Task: estimate the PBEsol result for Nb3S [Pm-3n].
Answer: calculated electronic band gap 0.0 eV

Q: What does HSE06 give for SnPd2CaSi [I4mm, tetragonal]?
A: The calculated electronic band gap is 0.0 eV.

Task: estimate the LAK result for B2 YMg.
Answer: calculated electronic band gap 0.0 eV

Q: What does HSE06 give for Zr2SrBaAs4 [P-6m2, hexagonal] (1 + 1 superlattice)?
A: The calculated electronic band gap is 0.0 eV.